Si substituted for one N atom 2.1 Å below the TiN(100) surface by rev-vdW-DF2 => Si z-coordinate relative to the top atoms of the clean slab (positive towards vacuum) -1.96 Å, Si offset from the lattice site 0.18 Å, distance between Si and the closest Ti atom 2.25 Å, Bader charge on Si -0.91 e, max. host atom displacement 0.46 Å